When a surface Rh atom (bonded to H and 9 Rh; level with the adsorbate-free surface's top heavy atom; one of 3 alike) beside reacted HCl (split into Cl (on Rh) and H (on Rh)) on clean Rh(111) surface (1.01 nm⁻² coverage) is calculated with r2SCAN on r2SCAN+rVV10 geometries (remark: other products may be lower), the ground-state q_Bader(Rh) is 0.00 e, the Bader charge on core-ionised Rh, counting the hole's positive charge is -0.12 e and the range (max − min) of Rh 3d5/2 shifts over like atoms in the initial-state approximation is 0.11 eV.